Computed values

Cr2S3Se (P3m1), neutral Se-on-Cr antisite defect (SeCr) (next to 3 S and 3 Se), periodic cell with 24 atoms by SCAN+rVV10 (remark: doubtful: the cells may be in different spin or electronic states, so their differences needn't come from the stated change) → net spin moment of the cell 12 μB
Ca6LaTe8 (I4/mmm), neutral interstitial La (La_i), periodic cell with 30 atoms by r2SCAN → largest shift of a host atom 0.098 Å
CsAuF6 (cesium hexafluoroaurate(V)) (R-3m), (11-20) surface plane, 16.1 Å slab by PBEsol → surface energy 0.06 J/m²
H3CdSI3 (P1) by PET-OMAD-S+D3(BJ) (machine-learned potential) → volume 25.7 Å³ per atom
Sc2NiPtPd2ZnCd (I212121) by r2SCAN → formation energy -0.71 eV per atom
Sc4Pd4SnPb (P4/m) by HSE06 → density of states within about 0.4 eV of the Fermi level 0.386 states/eV per atom, energy of mixing from Sc2Pd2Sn and Sc2Pd2Pb in the P4/mbm structure -0.795 meV/atom
Ni6Cu5Al (Immm) by r2SCAN+rVV10 → volume 10.9 Å³ per atom
Au4Cu3(100) slab (I4/mmm), 4.4 Å slab by WC (remark: doubtful: it includes the strain energy of another functional's geometry) → surface energy 1.70 J/m²
SrMg2Au(110) slab (Cmcm), 8.2 Å slab by r2SCAN → work function 3.50 eV
Zr6AlGaSe2 (Amm2) by PBEsol → bulk modulus 116 GPa
Ti2CrIr(110) slab (Fm-3m), 8.6 Å slab by PBEsol+DMFT → calculated band gap 0.00 eV
RuNi6Cu (P4/mmm), neutral Ru vacancy defect (VRu), 32-site supercell, all Δμ = 0 relative to the elemental phases by PBEsol → formation energy 1.29 eV
Au2Al(110) slab (Fm-3m), 8.5 Å slab by r2SCAN → mean distance to the nearest neighbour 2.577 Å, distance between the film's outermost nuclei 6.380 Å, shortest distance between two atoms 2.547 Å
CaPdAuAg (I-4m2), Cu-on-Au substitution (CuAu), sublattice concentration 1/8 by r2SCAN → density of states within about 0.4 eV of the Fermi level 0.270 states/eV per atom
SnGe13 (R3m) by HISS → calculated widest gap near the Fermi level 0.580 eV, calculated gap between filled and empty levels 0.580 eV
ZrSnSe4 (P2/m), two-dimensional (2D) nanosheet, number of layers: 1 by vdW-DF-cx → work function 6.07 eV